Formula	Symmetry	Case	Method	Remark	Result
aqueous [In(NO3)2(H2O)4]⁺	-	octahedral, singlet, ligand bound by 2 O; ligand, in any protonation state: nitrate	ωB97M-V/SMD//B3LYP-D4 with no outer waters	-	IAO-derived charge on the indium atom 1.67 e; IAO fragment charge averaged over the NO3 ligands -0.71 e; IAO charge per coordinated H2O (avg.) 0.19 e; partial charge on the most positive H atom from intrinsic atomic orbital analysis 0.448 e
gas-phase dissociative ionization e⁻ + P(tBu)Cl2 → P(tBu)Cl⁺ + Cl + 2 e⁻	-	-	r2SCAN-D4//ωB97X-D3(BJ)	not checked against measurements	thermodynamic energy threshold E_thr at 0 K 11.23 eV
bare amorphous Al2O3 substrate	-	surface Al atom (bonded to 4 O, and to Cl of the adsorbate; 1.0 Å below the adsorbate-free surface's top heavy atom) beside reacted AlMe2Cl (split into C2H6Al (on Al and O) and Cl (on Al)), adsorbed at an areal density of 0.90/nm²	HSE06 ΔSCF on r2SCAN+rVV10 geometries	its lab check passed, but had no case like this; one small patch, and a learned potential made the glass; other products may be lower	Al 2p3/2 core-level shift with respect to the substrate line 0.38 eV
dissociation of adsorbed BCl2 into adsorbed BCl and Cl on B-precovered Ru(0001) (23.6 B atoms per nm²)	-	slab area 1.02 × 10⁻¹⁴ cm² per cell	rev-vdW-DF2	this method missed its lab check on clean surfaces' barriers; the layer has a lower arrangement that the search missed; the barrier may be too high, as the path starts above the reactants' lowest state; the surface itself rearranges; the layer rearranges into a lower form than its reference; the search may have missed a lower arrangement of the layer	ETS − EIS, with the adsorbed reactant as initial state 0.59 eV; ETS(covered) − ETS(clean), both relative to the gas phase 0.78 eV
gas-phase oxidative addition Ru(C2H5)Cp(CO) + SiH4 → RuH(C2H5)(SiH3)Cp(CO)	-	-	r2SCAN-D4//ωB97X-D3(BJ)	the same calculation in ωB97M-V missed its lab check on transition metals' reaction enthalpies; the bond is only partly broken in the product	ΔH_rxn at 298 K -97.3 kJ/mol
ordered Ga0.125Al0.875N	Cm, #8	C incorporated on the Al sublattice (CAl), ordered compound, not a random alloy, Wyckoff site 4b, 4 × N at d_avg = 1.89 Å	r2SCAN meta-GGA	-	d_min(C–N), q = +1 1.56 Å; off-center displacement of C (charge state +1) 0.02 Å; d_min(C–N), q = 0 1.48 Å; off-center displacement of C (charge state 0) 0.61 Å; d_min(C–N), q = -1 1.56 Å; off-center displacement of C (charge state -1) 0.99 Å
InGaZnO4 (IGZO)	P2/m, #10	Fe incorporated on the Ga sublattice (FeGa), Ga and Zn ordered in rows, charge +1, spin 2, about Cs symmetry, nucleus: In with 6 O at 2.13 to 2.33 Å, 3.66 Å from the atom with the most spin, mean of 2 alike	PBEsol on HSE06 geometries	the isotropic part lacks core polarization	indium-115 isotropic HFC constant 2.46 MHz; ¹¹⁵In anisotropic HF coupling A_aniso (A∥ = A_iso + 2A_aniso) 1.00 MHz
single Sn atom on freestanding 1H-WS2 monolayer with two adjacent S column vacancies (four S atoms missing)	-	relaxed adsorbed position, 77 atoms per periodic cell of the sheet	HSE06+rVV10 on r2SCAN+rVV10 geometries	-	E_HOMO vs. vacuum level on the side with the atom -5.90 eV; ε_LUMO relative to E_vac on the atom's side -4.78 eV
isolated neutral Al–P atom pair	-	lowest state found, referenced to the free atoms	scalar-relativistic PBE0	not checked against measurements	E_int at R = 1.5 Å 5.586 eV; E_int at R = 1.6 Å 2.660 eV; E_int at R = 1.8 Å -0.430 eV; E_int at R = 2 Å -1.953 eV
gaseous InH2(OSiMe3)⁻	-	doublet, anion of: dihydrido(trimethylsiloxo)indium	ωB97X-D3(BJ)	-	zero-point vibrational energy (ZPVE) 3.415 eV
otherwise hydrogen-covered silicon (110) surface	-	reaction Br* + H* → HBr(g) (recombinative desorption) at two bonded surface atoms (Ge-Br and Ge-H), slab model with a 1.25 nm² lateral cell	transition-state theory on HSE06-D3(BJ)//r2SCAN+rVV10 with a ωB97M-V cluster correction	r2SCAN+rVV10 missed its lab check on barriers; the products lie above the transition state	common logarithm of the reaction rate constant over the barrier (s⁻¹) at T = 400 °C -2.7; common logarithm of the reaction rate constant over the barrier (s⁻¹) at T = 600 °C 1.0; common logarithm of the reaction rate constant over the barrier (s⁻¹) at T = 800 °C 3.3; common logarithm of the reaction rate constant over the barrier (s⁻¹) at T = 1000 °C 4.9
Si (silicon)	-	C-F pair (C_{Si}–F_{i}), charge +1, C1 but nearly Cs symmetry, local vibrational mode: the 2nd highest of 4	r2SCAN meta-GGA	-	kinetic energy distribution (KED) fraction for the C atom in the defect 0.73; kinetic energy distribution (KED) fraction for the F atom in the defect 0.10; kinetic energy fraction of the mode localized on a Si neighbor at 2.00 Å from the defect C 0.09; kinetic energy fraction of the mode localized on a Si neighbor at 1.73 Å from the defect F 0.03; tilt of the defect C atom's oscillation direction away from ⟨111⟩ 18 deg
TiO2 (rutile)	-	(111) epilayer with 50% of the coherency strain for RhO2, C2/m structure, axes of the rutile prototype with a ≤ b, monodomain at 0 K, mechanically clamped	DFT-LDA	the same calculation in r2SCAN+rVV10 missed its lab check; its symmetry isn't settled; undoped rutile TiO2 comes out much too soft	mean static relative permittivity 268; out-of-plane static dielectric constant 325; static κ along the a axis 220; static permittivity εb 220; static dielectric tensor component εcc 365
gas-phase reaction [Ga(OEt)]2 → 2 Ga(OEt)	-	-	a collision-limit estimate on CCSD(T)//PBE0-D3(BJ)	not checked against measurements	log10 k∞ (s⁻¹), upper bound, 200 °C 5.0; log10 k∞ (s⁻¹), upper bound, 300 °C 7.4; log10 k∞ (s⁻¹), upper bound, 400 °C 9.1
orthorhombic Hf0.5Zr0.5O2 MIM capacitor with (111)-oriented TiN electrodes, 5.6 added O atoms per nm² and one N replaced by Cl	-	0.9 angstrom beneath interface no. 1 within the electrode, bonding partners 6 Ti, 6.3×10¹³ per square centimetre	HSE06 hybrid DFT	one site in one model; run without spin	Bader partial charge of Cl -0.91 e
gas-phase reaction Hf(NHMe)(OMe)3 → HfH(OMe)3 + HN=CH2	-	-	transition-state theory on CCSD(T)//PBE0-D3(BJ)	not checked against measurements; the saddle lies below the separated products	log10(k∞/s⁻¹) at 200 °C -8.2; log10(k∞/s⁻¹) at 300 °C -4.5; log10(k∞/s⁻¹) at 400 °C -2.0